DFT results

a-InGaZnO4 (low density, 5.53 g/cc), Zn atom (neighbours O at 1.89, 1.99, 2.03 and 2.12 Å; nearest metal Ga at 2.61 Å; 2.71 Å from the defect) at interstitial H (charge 0; as H on metal; nearest metals Zn at 1.7 Å, In at 2.4 Å, Zn at 2.7 Å, Zn at 3.0 Å and Zn at 3.8 Å) | HSE06 on r²SCAN geometries (remark: a learned potential made the glass; the structure isn't a minimum in HSE06; this form is never the stable one in HSE06) | integrated s spin density within the atom's PAW sphere: -0.003 electrons | n_p↑ − n_p↓ within the atomic PAW sphere: -0.003 electrons | spin-up minus spin-down d occupation in the atom's PAW sphere: 0.002 electrons